Computed values

PBE predicts that a sheet of Sn2S3Se (remark: doubtful) has an ionisation energy of 6.49 eV.
HSE06 gives a 2D sheet of Hf₂Sn₂S₃Se₅ (remark: doubtful) an ionisation energy of 6.50 eV.
rev-vdW-DF2 gives a sheet of GaTe an ionisation energy of 5.38 eV.
rev-vdW-DF2 gives a 2D sheet of GeSb₂S₄ (remark: doubtful) an ionisation energy of 6.19 eV.
r2SCAN predicts that a 2D sheet of Sb₂SeTe₂ (ε_biax = +0.8% in plane) (remark: doubtful: the k-points may have missed a band edge, or a crossing of bands) has an ionisation energy of 5.12 eV.
HSE06@PBE gives a 2D sheet of Ga₃Se₂S an ionisation energy of 6.41 eV.
PBEsol predicts that a 2D sheet of Sc₂Sb₂S₃Te₂Se (remark: doubtful) has an ionisation energy of 4.78 eV.
LDA gives a 2D sheet of WMoO₆ (remark: doubtful) an ionisation energy of 8.92 eV.
rVV10 predicts that a sheet of Ge2MoCrTe6 (+1% uniaxial strain in its plane, at right angles to a shortest lattice vector) has an ionisation energy of 5.13 eV.
HSE06@PBE gives a 2D sheet of MoSSe (uniaxial ΔL/L_0 = -0.8% along the in-plane direction orthogonal to a shortest lattice vector) (remark: doubtful) an ionisation energy of 6.10 eV.
HSE06 gives a sheet of PbTiO3 an ionisation energy of 5.50 eV.
PW91 gives a 2D sheet of gallium(II) selenide an ionisation energy of 5.87 eV.
PBE0@PBE predicts that a 2D sheet of indium monosulfide (using the InSe cell parameters) has an ionisation energy of 7.01 eV.
PBEsol predicts that a 2D sheet of BiSb₃Se₂Te₄ (uniaxial strain ε_xx = +0.5%, x ∥ shortest lattice vector) has an ionisation energy of 5.10 eV.
PBE predicts that a 2D sheet of Bi₂OS₂ has an ionisation energy of 5.18 eV.
PBE gives a 2D sheet of Bi₂SeTe₂ (uniaxial ΔL/L_0 = +1% along the in-plane direction orthogonal to a shortest lattice vector) (remark: doubtful) an ionisation energy of 5.93 eV.